Relaxed structures from a DFT study of the etch step CH3Cl(g) → CH3 (on 1 O) + Cl (on 3 Y) (CH3Cl breaking its C-Cl bond) on bare bixbyite Y2O3(111)

They can include metastable forms, forms that only their symmetry keeps from distorting, and reference structures, such as a clean host or a free molecule. Many lattices were held, and may come from another functional. Learned potentials proposed many of the starting structures, and made any amorphous part.

A slab (1 C, 1 Cl, 3 H, 72 O and 48 Y atoms), relaxed in r2SCAN+rVV10 with the first 40 atoms held:
125
Lattice="14.9658 0 0 -7.4829 12.9608 0 0 0 25" pbc="T T F"
O -0.028 6.558 6
O -1.793 9.699 6
O 1.81 9.658 6.001
O 3.585 6.307 6.317
O -3.818 6.697 6.316
O 0.222 12.912 6.317
O 9.199 3.11 6.449
O 7.665 6.412 6.45
O 10.955 0.029 6.457
O 5.573 3.434 6.451
O 2.027 3.454 6.459
O 9.457 9.473 6.458
Y -0.003 8.639 6.75
Y 7.278 2.026 6.811
Y 9.565 5.29 6.811
Y 5.596 5.64 6.811
Y -1.866 5.791 6.893
Y 3.394 8.45 6.894
Y -1.538 11.675 6.894
Y 11.103 2.109 7.04
Y 3.754 2.286 7.041
Y 1.62 5.534 7.039
Y 7.582 8.562 7.041
Y -3.504 8.785 7.039
Y 1.873 11.597 7.039
Y 0.318 2.337 7.259
Y -5.621 11.512 7.259
Y 5.294 12.068 7.259
O 1.976 0.774 7.368
O 13.301 1.325 7.368
O 7.161 10.857 7.368
O 5.379 0.816 7.641
O 11.563 4.25 7.64
O 5.496 7.889 7.642
O -0.355 4.382 7.806
O 3.86 10.463 7.806
O -3.515 11.071 7.805
O -1.696 7.598 8.076
O 1.743 7.694 8.076
O -0.058 10.624 8.076
O 7.554 2.284 8.981
O 5.677 5.271 8.981
O 9.205 5.401 8.981
O 10.995 1.897 9.217
O 3.623 2.488 9.217
O 7.822 8.57 9.214
O 0.287 2.11 9.445
O 2.004 5.132 9.367
O -4.051 8.654 9.362
O -5.803 11.651 9.441
O 2.033 12.136 9.36
O 5.509 12.155 9.441
Y 2.134 0.877 9.838
Y 5.578 1.34 9.813
Y 11.012 4.159 9.812
Y 5.853 7.451 9.809
Y 7.173 10.668 9.828
Y 13.13 1.405 9.852
Y -0.005 4.32 10.024
Y 7.48 4.317 10.024
Y -3.743 10.8 10.021
Y 3.735 10.794 10.015
Y 9.11 1.18 10.23
Y 3.944 4.479 10.232
Y 1.825 7.241 10.21
Y 9.383 7.297 10.232
Y -2.141 7.761 10.203
Y 0.306 10.928 10.209
O -0.293 6.531 10.607
O 1.974 9.448 10.612
O -1.689 9.946 10.597
O -2.016 3.508 10.689
O 5.451 9.456 10.672
O -3.441 12.946 10.683
O 7.139 0.07 10.828
O 11.335 6.151 10.826
O 3.965 6.746 10.828
O 5.751 3.238 11.065
O 9.283 3.365 11.066
O 7.405 6.354 11.066
O 13.198 0.933 11.981
O 1.685 1.037 11.967
O 7.536 10.972 11.96
O 0.346 4.255 12.239
O -3.976 10.528 12.235
O 3.653 11.132 12.211
O 9.463 0.745 12.399
O 3.393 4.393 12.408
O 9.581 7.819 12.405
O 0.303 10.748 12.645
O 1.661 7.331 12.693
O -1.984 7.862 12.677
Y -0.32 6.303 12.789
Y 2.191 9.566 12.821
Y -1.865 10.086 12.781
Y 7.38 0.073 13.006
Y -1.636 3.096 13.009
Y 11.208 6.349 13.001
Y 3.853 6.537 13
Y 5.615 9.997 12.965
Y -3.985 12.813 13.004
Y 1.856 2.847 13.149
Y 9.018 9.923 13.148
Y 11.537 0.166 13.18
Y 9.363 2.994 13.236
Y 5.393 3.351 13.235
Y 7.683 6.608 13.235
Y 14.958 -0.001 13.288
O 7.292 2.227 13.6
O -2.032 5.182 13.593
O 9.386 5.202 13.604
O 5.757 5.532 13.607
O 4.021 8.616 13.615
O -1.982 12.124 13.592
O 3.808 1.942 13.73
O 11.37 2.32 13.746
O 7.254 8.687 13.733
O 0.018 2.076 14.048
O -5.7 11.898 14.046
O 5.673 11.921 14.073
Cl 2.418 11.217 15.377
H 3.984 9.548 15.944
H 4.72 11.186 15.909
C 3.879 10.584 16.26
H 3.664 10.694 17.319

A slab (1 C, 1 Cl, 3 H, 72 O and 48 Y atoms), relaxed in r2SCAN+rVV10 with the first 40 atoms held:
125
Lattice="14.9658 0 0 -7.4829 12.9608 0 0 0 25" pbc="T T F"
O -0.028 6.558 6
O -1.793 9.699 6
O 1.81 9.658 6.001
O 3.585 6.307 6.317
O -3.818 6.697 6.316
O 0.222 12.912 6.317
O 9.199 3.11 6.449
O 7.665 6.412 6.45
O 10.955 0.029 6.457
O 5.573 3.434 6.451
O 2.027 3.454 6.459
O 9.457 9.473 6.458
Y -0.003 8.639 6.75
Y 7.278 2.026 6.811
Y 9.565 5.29 6.811
Y 5.596 5.64 6.811
Y -1.866 5.791 6.893
Y 3.394 8.45 6.894
Y -1.538 11.675 6.894
Y 11.103 2.109 7.04
Y 3.754 2.286 7.041
Y 1.62 5.534 7.039
Y 7.582 8.562 7.041
Y -3.504 8.785 7.039
Y 1.873 11.597 7.039
Y 0.318 2.337 7.259
Y -5.621 11.512 7.259
Y 5.294 12.068 7.259
O 1.976 0.774 7.368
O 13.301 1.325 7.368
O 7.161 10.857 7.368
O 5.379 0.816 7.641
O 11.563 4.25 7.64
O 5.496 7.889 7.642
O -0.355 4.382 7.806
O 3.86 10.463 7.806
O -3.515 11.071 7.805
O -1.696 7.598 8.076
O 1.743 7.694 8.076
O -0.058 10.624 8.076
O 7.54 2.295 8.972
O 5.671 5.275 8.977
O 9.206 5.407 8.973
O 11.004 1.9 9.214
O 3.626 2.487 9.216
O 7.82 8.571 9.212
O 1.999 5.137 9.375
O -4.059 8.652 9.357
O -5.809 11.655 9.441
O 2.039 12.135 9.354
O 5.517 12.152 9.438
O 0.279 2.103 9.454
Y 2.144 0.885 9.82
Y 5.596 1.328 9.833
Y 11.012 4.159 9.811
Y 5.849 7.441 9.802
Y 7.174 10.668 9.809
Y 13.119 1.392 9.875
Y -0.003 4.325 10.029
Y 7.477 4.321 10.014
Y -3.744 10.798 10.014
Y 3.729 10.805 10.017
Y 9.095 1.186 10.201
Y 3.942 4.479 10.23
Y 1.828 7.265 10.222
Y 9.383 7.295 10.226
Y -2.143 7.76 10.199
Y 0.3 10.931 10.217
O -0.289 6.538 10.612
O 2.009 9.466 10.645
O -1.712 9.941 10.57
O 12.949 3.489 10.713
O 5.461 9.448 10.67
O -3.447 12.948 10.684
O 11.332 6.148 10.825
O 3.963 6.743 10.829
O 7.163 0.068 10.854
O 9.274 3.391 11.046
O 5.751 3.243 11.06
O 7.403 6.36 11.062
O 13.164 0.871 12.03
O 1.691 1.061 11.957
O 7.507 10.999 11.958
O 0.346 4.264 12.249
O -3.984 10.545 12.232
O 3.734 11.152 12.224
O 9.507 0.806 12.317
O 3.393 4.391 12.403
O 9.578 7.835 12.4
O 0.26 10.688 12.537
O 1.655 7.359 12.722
O -1.995 7.861 12.668
Y -0.318 6.32 12.795
Y -1.864 10.086 12.761
Y 2.196 9.632 12.882
Y 5.612 9.938 12.897
Y -1.649 3.101 13.016
Y 11.207 6.358 13
Y 3.837 6.533 13.002
Y -3.945 12.823 12.999
Y 7.494 0.001 13.105
Y 9.021 9.939 13.13
Y 0.055 0.058 13.178
Y 11.398 0.197 13.232
Y 1.872 2.875 13.157
Y 9.346 3.018 13.216
Y 5.417 3.337 13.23
Y 7.678 6.614 13.229
O 7.31 2.205 13.577
O -2.035 5.184 13.591
O 9.375 5.219 13.592
O 5.761 5.528 13.591
O 4.046 8.613 13.558
O -1.949 12.131 13.571
O 3.811 1.948 13.728
O 7.256 8.709 13.722
O 11.354 2.344 13.75
O 0.024 2.069 14.035
O -5.713 11.924 14.021
O 5.718 11.908 14.234
Cl 2.03 11.836 14.925
C 5.824 11.581 15.621
H 5.671 10.504 15.786
H 6.818 11.838 16.009
H 5.07 12.116 16.21

A slab (1 C, 1 Cl, 3 H, 72 O and 48 Y atoms), relaxed in r2SCAN+rVV10 with the first 40 atoms held:
125
Lattice="14.9658 0 0 -7.4829 12.9608 0 0 0 25" pbc="T T F"
O -0.028 6.558 6
O -1.793 9.699 6
O 1.81 9.658 6.001
O 3.585 6.307 6.317
O -3.818 6.697 6.316
O 0.222 12.912 6.317
O 9.199 3.11 6.449
O 7.665 6.412 6.45
O 10.955 0.029 6.457
O 5.573 3.434 6.451
O 2.027 3.454 6.459
O 9.457 9.473 6.458
Y -0.003 8.639 6.75
Y 7.278 2.026 6.811
Y 9.565 5.29 6.811
Y 5.596 5.64 6.811
Y -1.866 5.791 6.893
Y 3.394 8.45 6.894
Y -1.538 11.675 6.894
Y 11.103 2.109 7.04
Y 3.754 2.286 7.041
Y 1.62 5.534 7.039
Y 7.582 8.562 7.041
Y -3.504 8.785 7.039
Y 1.873 11.597 7.039
Y 0.318 2.337 7.259
Y -5.621 11.512 7.259
Y 5.294 12.068 7.259
O 1.976 0.774 7.368
O 13.301 1.325 7.368
O 7.161 10.857 7.368
O 5.379 0.816 7.641
O 11.563 4.25 7.64
O 5.496 7.889 7.642
O -0.355 4.382 7.806
O 3.86 10.463 7.806
O -3.515 11.071 7.805
O -1.696 7.598 8.076
O 1.743 7.694 8.076
O -0.058 10.624 8.076
O 7.554 2.283 8.981
O 5.681 5.272 8.981
O 9.206 5.404 8.981
O 10.99 1.896 9.214
O 3.625 2.484 9.217
O 7.823 8.574 9.217
O 0.286 2.108 9.44
O 2.008 5.127 9.36
O -4.044 8.654 9.366
O -5.803 11.653 9.446
O 2.034 12.137 9.362
O 5.506 12.157 9.442
Y 5.575 1.34 9.812
Y 13.132 1.41 9.829
Y 11.006 4.161 9.808
Y 5.852 7.455 9.814
Y 7.173 10.669 9.839
Y 2.131 0.882 9.852
Y -0.006 4.324 10.015
Y 7.478 4.32 10.023
Y -3.742 10.799 10.023
Y 3.739 10.798 10.02
Y 9.107 1.181 10.23
Y 3.947 4.477 10.23
Y 1.826 7.226 10.209
Y 9.387 7.3 10.232
Y -2.128 7.754 10.209
Y 0.306 10.929 10.203
O -0.29 6.522 10.613
O 1.973 9.446 10.597
O -1.683 9.944 10.606
O -2.023 3.507 10.673
O 5.446 9.463 10.684
O -3.441 12.948 10.689
O 7.139 0.064 10.825
O 11.34 6.149 10.828
O 3.971 6.738 10.827
O 5.753 3.235 11.065
O 9.28 3.366 11.066
O 7.41 6.356 11.066
O 13.217 0.944 11.961
O 1.688 1.059 11.983
O 7.536 10.978 11.967
O 0.329 4.226 12.21
O -3.974 10.528 12.24
O 3.621 11.136 12.236
O 9.462 0.748 12.405
O 3.395 4.388 12.399
O 9.589 7.82 12.408
O 1.671 7.32 12.645
O -1.966 7.852 12.693
O 0.315 10.742 12.676
Y -0.294 6.275 12.821
Y 2.182 9.529 12.781
Y -1.867 10.081 12.788
Y 7.375 0.075 13.001
Y -1.635 3.095 12.966
Y 11.217 6.35 13.001
Y 3.854 6.529 13.006
Y 5.604 10.001 13.004
Y -3.987 12.825 13.009
Y 11.565 0.185 13.147
Y 9.018 9.924 13.15
Y 1.856 2.883 13.18
Y 9.362 2.998 13.234
Y 5.392 3.35 13.236
Y 7.687 6.61 13.235
Y 0.001 0.003 13.288
O 7.293 2.226 13.601
O -2.031 5.167 13.618
O 9.394 5.204 13.605
O 5.765 5.528 13.598
O 4.005 8.611 13.592
O -1.982 12.124 13.592
O 3.806 1.949 13.745
O 11.377 2.33 13.734
O 7.258 8.687 13.731
O 5.668 11.944 14.047
O 0.002 2.083 14.073
O -5.697 11.901 14.05
Cl 1.067 5.217 15.362
H -0.134 3.256 15.899
H -1.159 4.728 15.967
C -0.211 4.284 16.262
H 0.012 4.404 17.318

A slab (1 C, 1 Cl, 3 H, 72 O and 48 Y atoms), relaxed in r2SCAN+rVV10 with the first 40 atoms held:
125
Lattice="14.9658 0 0 -7.4829 12.9608 0 0 0 25" pbc="T T F"
O -0.028 6.558 6
O -1.793 9.699 6
O 1.81 9.658 6.001
O 3.585 6.307 6.317
O -3.818 6.697 6.316
O 0.222 12.912 6.317
O 9.199 3.11 6.449
O 7.665 6.412 6.45
O 10.955 0.029 6.457
O 5.573 3.434 6.451
O 2.027 3.454 6.459
O 9.457 9.473 6.458
Y -0.003 8.639 6.75
Y 7.278 2.026 6.811
Y 9.565 5.29 6.811
Y 5.596 5.64 6.811
Y -1.866 5.791 6.893
Y 3.394 8.45 6.894
Y -1.538 11.675 6.894
Y 11.103 2.109 7.04
Y 3.754 2.286 7.041
Y 1.62 5.534 7.039
Y 7.582 8.562 7.041
Y -3.504 8.785 7.039
Y 1.873 11.597 7.039
Y 0.318 2.337 7.259
Y -5.621 11.512 7.259
Y 5.294 12.068 7.259
O 1.976 0.774 7.368
O 13.301 1.325 7.368
O 7.161 10.857 7.368
O 5.379 0.816 7.641
O 11.563 4.25 7.64
O 5.496 7.889 7.642
O -0.355 4.382 7.806
O 3.86 10.463 7.806
O -3.515 11.071 7.805
O -1.696 7.598 8.076
O 1.743 7.694 8.076
O -0.058 10.624 8.076
O 7.554 2.283 8.981
O 5.681 5.272 8.981
O 9.206 5.404 8.981
O 10.991 1.896 9.214
O 3.625 2.484 9.217
O 7.823 8.574 9.217
O 0.286 2.108 9.44
O 2.008 5.127 9.36
O -4.044 8.654 9.366
O -5.802 11.653 9.445
O 2.034 12.137 9.362
O 5.506 12.156 9.442
Y 5.576 1.34 9.812
Y 13.132 1.41 9.829
Y 11.006 4.161 9.808
Y 5.852 7.455 9.814
Y 7.173 10.669 9.839
Y 2.131 0.882 9.852
Y -0.006 4.324 10.015
Y 7.478 4.32 10.023
Y -3.742 10.799 10.023
Y 3.739 10.798 10.02
Y 9.107 1.181 10.23
Y 3.947 4.477 10.23
Y 1.826 7.226 10.209
Y 9.387 7.3 10.232
Y -2.128 7.754 10.209
Y 0.306 10.929 10.203
O -0.29 6.522 10.612
O 1.973 9.446 10.597
O -1.683 9.944 10.606
O -2.023 3.507 10.673
O 5.446 9.463 10.684
O -3.441 12.947 10.689
O 7.139 0.064 10.825
O 11.34 6.149 10.828
O 3.97 6.738 10.828
O 5.754 3.235 11.065
O 9.28 3.366 11.065
O 7.41 6.356 11.066
O 13.217 0.944 11.96
O 1.688 1.058 11.982
O 7.536 10.978 11.967
O 0.329 4.226 12.209
O -3.974 10.527 12.239
O 3.621 11.135 12.236
O 9.462 0.748 12.405
O 3.395 4.388 12.398
O 9.589 7.82 12.408
O 1.671 7.319 12.646
O -1.966 7.852 12.692
O 0.315 10.742 12.676
Y -0.295 6.275 12.82
Y 2.182 9.529 12.781
Y -1.867 10.08 12.788
Y 7.375 0.075 13.001
Y -1.635 3.095 12.966
Y 11.216 6.35 13.001
Y 3.854 6.528 13.006
Y 5.604 10.001 13.005
Y -3.986 12.824 13.008
Y 11.565 0.185 13.147
Y 9.018 9.924 13.149
Y 1.857 2.883 13.179
Y 9.362 2.998 13.234
Y 5.393 3.35 13.235
Y 7.687 6.61 13.235
Y 0.001 0.002 13.288
O 7.293 2.226 13.602
O -2.031 5.166 13.618
O 9.394 5.204 13.605
O 5.764 5.527 13.598
O 4.005 8.61 13.592
O -1.982 12.124 13.592
O 3.806 1.949 13.745
O 11.377 2.329 13.733
O 7.258 8.687 13.73
O -5.697 11.901 14.05
O 5.669 11.944 14.047
O 0.003 2.083 14.073
Cl 1.078 5.21 15.352
H -0.124 3.249 15.887
H -1.129 4.732 16.031
C -0.175 4.269 16.277
H 0.089 4.362 17.326

A slab (1 C, 1 Cl, 3 H, 72 O and 48 Y atoms), relaxed in r2SCAN+rVV10 with the first 40 atoms held:
125
Lattice="14.9658 0 0 -7.4829 12.9608 0 0 0 25" pbc="T T F"
O -0.028 6.558 6
O -1.793 9.699 6
O 1.81 9.658 6.001
O 3.585 6.307 6.317
O -3.818 6.697 6.316
O 0.222 12.912 6.317
O 9.199 3.11 6.449
O 7.665 6.412 6.45
O 10.955 0.029 6.457
O 5.573 3.434 6.451
O 2.027 3.454 6.459
O 9.457 9.473 6.458
Y -0.003 8.639 6.75
Y 7.278 2.026 6.811
Y 9.565 5.29 6.811
Y 5.596 5.64 6.811
Y -1.866 5.791 6.893
Y 3.394 8.45 6.894
Y -1.538 11.675 6.894
Y 11.103 2.109 7.04
Y 3.754 2.286 7.041
Y 1.62 5.534 7.039
Y 7.582 8.562 7.041
Y -3.504 8.785 7.039
Y 1.873 11.597 7.039
Y 0.318 2.337 7.259
Y -5.621 11.512 7.259
Y 5.294 12.068 7.259
O 1.976 0.774 7.368
O 13.301 1.325 7.368
O 7.161 10.857 7.368
O 5.379 0.816 7.641
O 11.563 4.25 7.64
O 5.496 7.889 7.642
O -0.355 4.382 7.806
O 3.86 10.463 7.806
O -3.515 11.071 7.805
O -1.696 7.598 8.076
O 1.743 7.694 8.076
O -0.058 10.624 8.076
O 7.544 2.291 8.975
O 5.674 5.274 8.981
O 9.206 5.411 8.977
O 10.999 1.903 9.211
O 3.627 2.483 9.218
O 7.819 8.574 9.216
O 0.285 2.108 9.446
O 2.005 5.123 9.365
O -4.049 8.657 9.362
O -5.804 11.65 9.443
O 2.036 12.133 9.354
O 5.504 12.157 9.445
Y 2.134 0.877 9.84
Y 5.583 1.333 9.818
Y 11.014 4.168 9.807
Y 5.848 7.457 9.812
Y 7.17 10.669 9.839
Y 13.127 1.409 9.851
Y -0.007 4.314 10.025
Y 7.478 4.324 10.014
Y -3.744 10.801 10.022
Y 3.737 10.797 10.02
Y 9.107 1.185 10.205
Y 3.947 4.472 10.232
Y 1.825 7.224 10.204
Y 9.382 7.302 10.229
Y -2.138 7.765 10.203
Y 0.308 10.934 10.206
O -0.297 6.524 10.604
O 1.973 9.437 10.602
O -1.684 9.951 10.601
O -2.02 3.51 10.694
O 5.444 9.461 10.683
O -3.442 12.944 10.683
O 7.148 0.063 10.834
O 11.337 6.157 10.825
O 3.964 6.737 10.828
O 9.282 3.384 11.045
O 5.758 3.234 11.067
O 7.403 6.358 11.064
O 1.689 1.041 11.969
O 13.196 0.95 11.983
O 7.533 10.975 11.966
O 0.34 4.247 12.243
O -3.97 10.531 12.242
O 3.617 11.125 12.235
O 9.487 0.789 12.337
O 3.398 4.38 12.405
O 9.581 7.826 12.402
O 1.658 7.303 12.678
O -1.979 7.867 12.679
O 0.324 10.734 12.671
Y -0.326 6.295 12.786
Y 2.186 9.522 12.787
Y -1.859 10.095 12.783
Y 7.431 0.066 13.033
Y -1.638 3.092 13.018
Y 11.207 6.36 12.999
Y 3.858 6.521 13.002
Y 5.604 9.997 13.006
Y -3.977 12.817 13.004
Y 9.017 9.927 13.149
Y 11.533 0.163 13.165
Y 1.858 2.845 13.155
Y 9.368 3.002 13.204
Y 5.402 3.34 13.234
Y 7.684 6.611 13.232
Y 7.472 12.959 13.293
O 7.317 2.227 13.622
O -2.041 5.179 13.595
O 9.391 5.207 13.6
O 5.765 5.519 13.602
O 4.009 8.6 13.592
O -1.961 12.141 13.576
O 3.812 1.942 13.742
O 7.259 8.686 13.736
O 11.359 2.311 13.806
O -5.695 11.902 14.046
O 0.016 2.078 14.056
O 5.666 11.933 14.05
Cl 1.911 12.411 15.391
H 10.441 1.543 15.799
C 9.804 0.895 16.407
H 8.861 1.365 16.673
H 10.329 0.516 17.279
